DFT results

Calculations on the model's 9 Zr atoms bonded to six O in the amorphous Hf0.5Zr0.5O2 in a stack of Hf₀.₅Zr₀.₅O₂/SiO₂ gate stack on Si(001) with PBEsol on HSE06 geometries (remark: atoms' shifts narrowly missed their lab check; one small model of the interface) yield a mean initial-state Zr 3d binding energy shift relative to the average in the amorphous Hf₀.₅Zr₀.₅O₂ interior of -0.11 eV, a lowest initial-state shift ΔE_B of the Zr 3d level relative to its mean in the interior of the amorphous Hf₀.₅Zr₀.₅O₂ of -0.44 eV and a maximum initial-state Zr 3d XPS chemical shift, measured from the mean peak position inside the amorphous Hf₀.₅Zr₀.₅O₂ of 0.17 eV.